DFT results

Formula; Symmetry; Functional; Elastic constant (C11) [GPa]; Elastic constant (C12) [GPa]; Elastic constant (C13) [GPa]; Elastic constant (C33) [GPa]; Elastic constant (C44) [GPa]
Y₃Ni₇B₂; P6₃/mmc, No. 194; DFT (r2SCAN); 247; 95.1; 93.3; 264; 65.8